r2SCAN on HSE06 geometries predicts that Al on B's site next to N on B's site in h-BN (space group P63/mmc) (at the measured lattice, charge -1, spin 1/2, about C1 symmetry, nucleus: N with 3 N at 1.42 to 1.48 Å, part of the defect, 4.41 Å from the atom with the most spin) (remark: this charge is never the stable one; a lower, rearranged state exists) has a C<sub>Q</sub>(¹⁴N) of -7.94 MHz and a N↑ − N↓ in the atom's Voronoi cell of 0.000 electrons.